Task: estimate the PBEsol result for monoclinic Ti$_{2}$Co$_{2}$SiGe (space group Pm) (Pm configuration, 58% heteroatomic pairs).
Answer: density of states within about 0.4 eV of the Fermi energy 0.768 states/eV per atom and ΔE relative to the Pmc21 ordered structure (25% unlike pairs) -0.042 meV/atom

Task: estimate the HSE06+D3(BJ) result for trigonal NbW$_{3}$Se$_{7}$Te (space group P3m1) (-3% strain applied along the [1-100] axis).
Answer: cell volume per atom 19.4 Å³ per atom